{"compound": "a-InGaZnO₄ (cooling rate 3 K/ps)", "system": "Zn atom (neighbours O at 1.95, 1.99, 2.03 and 2.04 Å; nearest metal Zn at 2.95 Å; 2.43 Å from the defect) at interstitial H (charge +1; as a hydroxyl; nearest metals Ga at 2.3 Å, Zn at 2.4 Å, Zn at 2.5 Å, Ga at 2.6 Å and Zn at 3.2 Å)", "method": "LAK ΔSCF on r²SCAN geometries", "remark": "not checked against measurements; a learned potential made the glass; without the cell's charged background, about 0.2 eV higher per unit of positive charge", "zinc 2p core-level binding energy minus its mean value in the film without defects [eV]": 0.41}
{"compound": "elemental silicon", "system": "complex of hydrogen at an interstitial site and hydrogen at an interstitial site, charge 0, nearly D2d symmetry, local vibrational mode: the 3rd highest of 4, mainly a rattling of the whole H2 molecule", "method": "HSE06 at r²SCAN's lattice", "harmonic frequency calculated in the 64-atom host supercell with one k-point [cm^-1]": 776}
{"compound": "Hf₃Cu₄Si₄", "space_group": "Immm", "system": "r2SCAN-optimized geometry with lattice parameters a < b < c", "method": "DFT-HSE06", "ballistic conductance per unit area across the (111) plane [×10¹⁵ S/m²]": 0.391}
{"compound": "bare Ir(111)", "system": "surface Ir atom (bonded to 9 Ir, and to N and Ti of the adsorbate; 0.2 Å above the adsorbate-free surface's top heavy atom) beside intact adsorbed Ti(NMe2)4, coverage 0.98 per nm²", "method": "r²SCAN ΔSCF on r²SCAN+rVV10 geometries", "remark": "its lab check passed, but had no case like this", "Ir 4f7/2 core-electron binding energy (CEBE) from EF on a scale anchored to one measured line [eV]": 60.67, "Ir 4f7/2 chemical shift referenced to the substrate's own Ir 4f7/2 line [eV]": -0.13, "initial-state contribution to the Ir 4f7/2 core-level shift relative to the substrate peak [eV]": -0.27, "Ir 4f7/2 core-level shift from the substrate line (final-state part only) [eV]": 0.14}
{"compound": "rutile iridium(IV) oxide", "method": "optB88-vdW//rev-vdW-DF2", "remark": "not checked against measurements", "enthalpy of formation [eV/atom]": -1.0, "experiment": "formation enthalpy -240.16 kJ/mol (298 K)"}
{"compound": "amorphous In-Ga-Zn oxide (In:Ga:Zn = 5:1:6)", "system": "O atom (bonded to 2 In and 2 Zn; 2.90 Å from the defect) at an O vacancy holding two H (charge 0; as two H on metals; the missing O was bonded to 2 In and 1 Ga; nearest metals Ga at 1.8 Å, In at 2.1 Å, Zn at 3.0 Å, In at 3.2 Å and Zn at 3.4 Å)", "method": "LAK on r²SCAN geometries", "remark": "such values missed their lab check; a learned potential made the glass; includes a lasting rearrangement of the glass", "nuclear quadrupole coupling constant C_Q of ¹⁷O [MHz]": 1.99}
{"compound": "gas-phase reaction Mo(cyclo[CH2CHCHCHCHCHCH])(CO)2 + Si(OH)2(OSiH3)2 → MoH(cyclo[CH2CHCHCHCHCHCH])(OSi(OH)(OSiH3)2)(CO)2", "system": "second reactant: a molecular model of a geminal silanol; surface modeled: silica", "method": "ωB97X-D3(BJ)", "Hirshfeld partial charge on the Mo atom of the first reactant [e]": 0.37, "r(H-O) for the reacting bond of reactant 2 [Å]": 0.96, "H-O Mayer BO (reacting bond, reactant 2)": 0.93}
{"compound": "freestanding (011)-oriented monoclinic HfO₂ (P21/c) thin film with a thickness of 8 cation layers", "system": "1x2 slab supercell without adsorbates", "method": "r²SCAN+rVV10", "remark": "not checked against measurements", "E_surf (mean of both faces) [J/m^2]": 2.0, "excess energy over the monoclinic bulk crystal (space group P21/c) [meV per cation]": 576.8, "abs(E_vac(top face) − E_vac(bottom face)) [eV]": 0.00}
{"compound": "α-Al2O3", "space_group": "R-3c", "system": "Pd on Al's site, net spin 1 μB at charge -2 and 0 μB at charge -3", "method": "DFT-r2SCAN", "remark": "such energies were too low in their lab check", "optical ionization energy (vertical) for electron detrapping from charge -3 [eV]": 2.90, "vertical emission energy for radiative capture of a hole by the defect in charge state -3 [eV]": 4.25}
{"compound": "bare (0001)-oriented ruthenium surface", "system": "C atom (in C6H6N; bonded to H and 2 C, and to Ru of the surface; C-C 1.43 to 1.44 Å, C-surface Ru 2.17 Å; one of 3 alike) of the adsorbed product of the step aniline → NHPh* + H* (aniline dissociates at a bond to H), θ = 0.99 nm⁻²", "method": "r²SCAN on r²SCAN+rVV10 geometries", "remark": "the product may have lower forms", "initial-state Bader charge of C (no core hole) [e]": -0.11, "final-state Bader charge of C, including the core-hole charge [e]": -1.23, "number of electrons gained by the adsorbate on core-hole formation from Bader analysis, which overestimates the charge transfer": 0.83, "spread of initial-state C 1s binding-energy shifts over like sites (maximum minus minimum) [eV]": 0.10}
{"compound": "wurtzite AlN alloyed with Ca at 4.17% of the metal sites and O at 4.17% of the non-metal sites", "system": "0 GPa, one Al₄₆Ca₂N₄₆O₂ quasirandom supercell, spatially uniform +P to −P switching through P6_3/mmc", "method": "r²SCAN+rVV10", "remark": "not checked against measurements", "ferroelectric switching barrier [meV per formula unit]": 214.5, "ΔE(reversed − initial), same dopant site occupancy [meV per formula unit]": 3.3, "half the switched polarization along c [μC/cm2]": 129.2}
{"compound": "(101) surface of α-cristobalite SiO₂ with 4.9 fluorine atoms per square nanometer", "system": "etch step (*O)3SiF + HF(g) + H2O(g) → (*O)2SiF2 + *OH + H2O(g) (HF breaking the Si-O back bond, with H2O as the proton's relay), lateral cell size: 1.63 nm²", "method": "r²SCAN+rVV10", "remark": "this method missed its lab check on barriers; a lower path may exist", "activation barrier relative to the adsorbed reactants [eV]": 0.94, "transition state energy ETS referenced to the free reactants [eV]": -0.03, "activation energy of the reverse reaction starting from the adsorbed products [eV]": 0.58}
{"compound": "elementary step Mo(CH₂CHCH₂)(CO)₂* + * → Mo(CH₂CHCH₂)(CO)* + CO* on Mo(110)", "method": "rev-vdW-DF2", "remark": "this method missed its lab check", "energy barrier for the surface reaction from the adsorbed initial state [eV]": 0.32}
{"compound": "bare (110)-oriented tungsten surface", "system": "C atom (bonded to H, 2 C and Ru; C-C 1.41 to 1.43 Å, C-Ru 2.32 Å; one of 2 alike) of intact adsorbed Ru(EtCp)2, θ = 0.88 nm⁻²", "method": "RPBE ΔSCF on r²SCAN+rVV10 geometries", "remark": "its lab check passed, but had no case like this; partly dissociated, with a bond stretched by over 18%", "C 1s core-electron binding energy (CEBE) from EF on a scale anchored to one measured line [eV]": 284.54}
{"compound": "HfO₂ + 6.25 at.% Sc (cation basis), orthorhombic Pbca, antipolar, with 1.56% of O sites empty to balance the dopant charge", "system": "stress-free, Hf₃₀Sc₂O₆₃ SQS supercell, one configuration", "method": "DFT-r2SCAN", "remark": "not checked against measurements", "relative energy with respect to the ferroelectric Pca2_1 phase [meV per formula unit]": -12.4}
{"compound": "TaMo₂B₂", "space_group": "P4/mbm", "system": "r²SCAN geometry", "method": "r²SCAN with spin–orbit coupling", "ρ₀λ product along a (constant mean free path approximation) [×10⁻¹⁶ Ω m²]": 11.0, "(ρ₀λ)_c, constant mean free path [×10⁻¹⁶ Ω m²]": 14.2, "ρλ product (constant mean free path, from the direction-averaged conductivity) [×10⁻¹⁶ Ω m²]": 11.9}
{"compound": "aqueous conversion of [La(NH3)(OH)(H2O)7]²⁺ (tricapped trigonal prismatic, singlet) to [La(NH3)(OH)(H2O)5]²⁺ (pentagonal bipyramidal, singlet)", "system": "water gained or lost referenced to the liquid", "method": "PBE0-D3(BJ)/SMD//B3LYP-D4 with no outer waters", "remark": "not checked against measurements", "Gibbs energy change under standard-state conditions at 25 °C [kJ/mol]": -10.9}
{"compound": "Rh–Te pair (neutral atoms, isolated)", "system": "pair potential normalized to the Coulomb repulsion of the bare nuclei, lowest electronic state obtained", "method": "scalar-relativistic r²SCAN", "remark": "not checked against measurements", "V(r)/[Z₁Z₂e²/(4πε₀r)] at a separation of 0.8 Å": 0.0154, "V(r)/[Z₁Z₂e²/(4πε₀r)] at a separation of 0.9 Å": 0.0109, "V(r)/[Z₁Z₂e²/(4πε₀r)] at a separation of 1 Å": 0.00780, "V(r)/[Z₁Z₂e²/(4πε₀r)] at a separation of 1.1 Å": 0.00557, "V(r)/[Z₁Z₂e²/(4πε₀r)] at a separation of 1.2 Å": 0.00390, "V(r)/[Z₁Z₂e²/(4πε₀r)] at a separation of 1.3 Å": 0.00268}
{"compound": "Al₀.₇₅Sc₀.₂₅N:Mg (rock salt, 18.8 cation% Mg, 6.25% of N sites vacant for charge compensation)", "system": "stress-free, Al₂₇Sc₁₂Mg₉N₄₅ SQS supercell, one configuration", "method": "r²SCAN+rVV10", "ECN(Al)": 5.4, "mean interatomic distance from Al to its bonded neighbors [Å]": 2.041, "ECN(Sc)": 5.6, "mean interatomic distance from Sc to its bonded neighbors [Å]": 2.167, "ECN(Mg)": 5.0, "mean interatomic distance from Mg to its bonded neighbors [Å]": 2.133}
{"compound": "a (001) superlattice of rutile TiO2 and SiO2", "system": "1 and 1 cation planes in turn, stress-free, space group Cmmm, the ideal rutile cell's axes a ≤ b", "method": "DFT (LDA)", "remark": "the same calculation in r2SCAN+rVV10 missed its lab check; undoped rutile TiO2 comes out much too soft", "frequency of the soft mode polarized along a [cm^-1]": 268, "frequency of the b-polarised soft phonon [cm^-1]": 268, "frequency of the soft mode polarized along c [cm^-1]": 104, "a-axis soft-mode contribution normalized to the a-axis ionic dielectric constant": 0.55, "relative contribution of the soft mode to the lattice dielectric constant along b": 0.55, "fractional soft-mode contribution to ε_ion along c": 0.94}
{"compound": "Cl occupying an interfacial Si site in the coincidence-matched Si-terminated CoSi₂(111)/N-terminated WC-type TaN(0001) heterostructure", "system": "0.86 nm² of interface per solute atom, surface cell ratio 7:12, relative rotation 10.9°, residual TaN strain -2.2% / -2.2%", "method": "RPBE", "remark": "the same calculation in r2SCAN missed its lab check; an idealized interface, with no sites tried inside the TaN; a lower structure may exist; the clean interface may be only metastable; the conductor would break within itself first; the fracture surfaces are metastable", "Rice-Wang strengthening energy per solute atom (positive = strengthening, negative = embrittling), solute remaining on the CoSi₂ surface [eV]": -2.20}
{"compound": "SiH(SiH₃)₂-Cl + HF₂⁻ (Si-Cl cleavage in water, cluster model of halogen-etched Si)", "system": "1 M etchant, 3 more waters treated explicitly, associative channel", "method": "DLPNO-CCSD(T)/CBS//B3LYP-D4 plus ωB97M-V/SMD solvation", "remark": "this method missed its lab check; no saddle was found, so a constrained structure stands in for it", "first transition-state free energy with respect to infinitely separated reactants (silicon–fluorine bond formation and hydrogen transfer, 25 °C) [kJ/mol]": 31.9, "G(TS2) − G(separated reactants) for the Si–Cl bond-breaking step at 25 °C [kJ/mol]": 30.9}
{"compound": "gas-phase ion-pair process e⁻ + YBr₂(NH₂) → YBr₂⁺ + NH₂⁻ + e⁻", "method": "B2GP-PLYP-D3(BJ)//ωB97X-D3(BJ)", "remark": "not checked against measurements", "reaction threshold energy from thermochemistry at 0 K [eV]": 10.17}
{"compound": "one Pd atom on a free-standing 1H-WSe₂ monolayer with a top-bottom Se vacancy pair at the closest possible separation", "system": "at the site where it adsorbs", "method": "r²SCAN+rVV10", "QTAIM charge of Pd [e]": -0.21, "Hirshfeld atomic spin moment, Pd [μ_B]": 0.00, "net spin magnetization [μ_B]": 0, "shortest Pd–W distance d_min [Å]": 2.66}
{"compound": "surface reaction Ni(CH₃N(CH₃)CH₂C(CH₃)O)(ads) → Ni(ads) + CH₃N(CH₃)CH₂C(CH₃)O(ads) on NiAl(110), Al/Ni-terminated", "method": "rev-vdW-DF2", "remark": "this method missed its lab check", "energy barrier for the surface reaction from the adsorbed initial state [eV]": 1.00}
{"compound": "hydroxylated anatase TiO₂(001) with 4.7 terminal OH/nm²", "system": "reaction (O)2TiCl2* + H2O → (O)2TiCl(OH)* + HCl (co-reactant's ligand exchange; following O-H* + TiCl4 → O-TiCl3* + HCl and then O-H* + O-TiCl3* → (O)2TiCl2* + HCl; the grafted Ti is bonded to two O of the surface), 1.28 nm² simulation cell", "method": "r²SCAN+rVV10", "remark": "this method missed its lab check on barriers", "activation barrier relative to the adsorbed state [eV]": 0.63, "relative energy of the transition state (zero = separated reactants) [eV]": -0.14, "reverse reaction barrier relative to the adsorbed product state [eV]": 0.06, "overall kinetic barrier for reaction and desorption (largest cumulative climb between any state and a later one) [eV]": 0.96}
{"compound": "aluminium nitride", "system": "lithium at an interstitial site, +1 charge state, 1 × 10²⁰ defects per cm³, excluding phonon scattering by free carriers", "method": "HSE06 (partly with r²SCAN force constants) + T-matrix and Boltzmann transport", "remark": "the same calculation in r2SCAN missed its lab check on dopants that give free carriers; the defect's scattering is probably a little low", "average phonon-defect scattering rate at 2 THz due to force-constant changes only [ns⁻¹]": 0.095, "average phonon-defect scattering rate at 3 THz due to force-constant changes only [ns⁻¹]": 0.50, "average phonon-defect scattering rate at 4 THz due to force-constant changes only [ns⁻¹]": 1.6, "average phonon-defect scattering rate at 6 THz due to force-constant changes only [ns⁻¹]": 10, "average phonon-defect scattering rate at 8 THz due to force-constant changes only [ns⁻¹]": 62, "average phonon-defect scattering rate at 12 THz due to force-constant changes only [ns⁻¹]": 60}
{"compound": "SiC", "space_group": "P63mc", "system": "As on Si's site at the C core of the basal 30° Shockley partial, 4H polytype, Burgers vector 1/3⟨1-100⟩, line along ⟨11-20⟩, glide plane (0001), core structure: glide set, with its core atoms paired along the line, one defect per 12.3 Å of line", "method": "DFT-r2SCAN", "dNN(As), bulk, q = +1 [Å]": 1.92, "Löwdin charge of As in the bulk, charge state +1 [e]": 1.20}
{"compound": "wurtzite AlN with Mg on 16.7% of the cation sites and Ta on 8.33% of the cation sites", "system": "stress-free, one quasi-random Al36Mg8Ta4N48 cell, lowest unconstrained path found for polarization reversal in 48 formula units", "method": "DFT-r2SCAN", "remark": "not checked against measurements", "ferroelectric switching barrier [meV per formula unit]": 78.1}
{"compound": "Zr-doped Cu(111) with 0.25 ML Zr substituted in the surface layer", "method": "r²SCAN+rVV10", "remark": "the added element's arrangement is assumed", "mean d-band energy of surface-layer Cu relative to the Fermi energy [eV]": -3.36, "mean d-band energy of surface-layer Zr relative to the Fermi energy [eV]": 0.28}
{"compound": "the aqueous cleavage of the Si-C bond of Si(OSiH3)3-CH3 (a cluster model of a low-k organosilicate) by two HF", "system": "3 further explicit waters, etchant at 1 mol/L, its parts already together, associative path", "method": "LC-ωPBE-D3(BJ)/SMD//B3LYP-D4", "remark": "this method missed its lab check", "relative Gibbs energy of the pre-reactive complex (25 °C, separated reactants as zero) [kJ/mol]": 35.8, "first transition-state free energy with respect to infinitely separated reactants (silicon–fluorine bond formation and hydrogen transfer, 25 °C) [kJ/mol]": 88.5, "ΔG(separated reactants → intermediate adduct) at 25 °C [kJ/mol]": 76.8, "Gibbs energy at 25 °C of the second activated complex (Si–C bond scission and 2 hydrogen transfers) taking the separated reactants as zero [kJ/mol]": 181.7, "relative Gibbs energy of the post-reaction complex (25 °C, separated reactants as zero) [kJ/mol]": -57.7}
{"compound": "gas-phase reaction [Cu(OH)]2 → 2 Cu(OH)", "method": "r²SCAN-D4//PBE0-D3(BJ)", "remark": "not checked against measurements", "enthalpy of dissociation at 298 K [kJ/mol]": 222.9}